DFT results

1. Cu2Ni3Ba (P6/mmm): LDA (VWN) DOS within ~0.2 eV of E_F 0.875 states/eV per atom
2. ordered Cd2NBr0.5I0.5 (R-3m): PBEsol (remark: without LO-TO splitting) highest Γ-point phonon frequency 354 cm^-1
3. ZrAg2Cs2S3Se (P1): MACE-MPA-0 (machine-learned potential) cell volume per atom 32 Å3/atom
4. AlScYN3 (P3m1), +1.6% uniaxial strain along [1-100]: rev-vdW-DF2 energy difference ΔE with respect to the unstrained lattice 2.309 meV/atom, uniaxial normal stress (compression negative) 4.060 GPa
5. NiCrBaAs2 (I-4m2): r²SCAN+rVV10 (remark: doubtful) enthalpy of formation -0.8 eV per atom
6. VTi2Si3 (Amm2), at 4 GPa: HISS cell volume per atom 13 Å3/atom
7. HgK2Te2 (I4/mmm): PBEsol+D3(BJ) effective mass of electrons 0.32 mₑ
8. SnCaAg2Cl6 (R3): PBEsol lowest optical phonon frequency at Γ (imaginary shown as negative) 43.46 cm^-1, average electronic part of the relative permittivity 4.189, directionally averaged long-wavelength refractive index 2.047, extraordinary minus ordinary refractive index -0.022